Calculated properties

## Y2CS (P63/mmc)
DFT-r2SCAN results
cell volume per atom: 19.2 A^3/atom

## FePd4ZnGa2 (P4/mmm)
DFT-r2SCAN results
avg. Bader vol. (Fe): 10.8 Å³
avg. Bader vol. (Pd): 16.8 Å³
avg. Bader vol. (Zn): 11.2 Å³
avg. Bader vol. (Ga): 12.2 Å³

## RbAgHfSeS2 (P21/m)
r2SCAN+rVV10 results
calculated lowest direct bandgap: 1.32 eV
calculated band gap in the presence of spin-orbit coupling: 1.23 eV

## GdNiAl4 (Cmcm)
DFT-r2SCAN results
Gd-5d N(EF) per eV per Gd atom: 0.50
Gd-4f N(EF) per eV per Gd atom: 0.044
Ni-3d N(EF) per eV per Ni atom: 0.26
Al-3p N(EF) per eV per Al atom: 0.22

## Sr11InP9 (Iba2)
r2SCAN+rVV10 results
calculated lowest direct bandgap: 1.70 eV

## Rh2AgB (P-3m1)
DFT-r2SCAN results
real permittivity ε′ at 633 nm: -6.9
imaginary part of the dielectric function at 633 nm: 13

## AgIn2SbTe2 (Cmc21)
r2SCAN shifted to the HSE06 gap+SOC results
calculated offset of the absorption onset above the band gap: 0.06 eV
direct optical absorption onset E_onset at 10 μm⁻¹: 1.45 eV
optical absorption coefficient for vertical transitions at a wavelength of 589 nm: 24 per μm
photovoltaic efficiency limit of a 0.5 μm film from direct optical transitions: 9.1 %

## KInSb (C2/m)
r2SCAN+rVV10 results
electron effective mass along b: 0.12 m0
me* at 20° from a: 0.17 m0
electron effective mass at 20° from the normal to the ab plane: 0.34 m0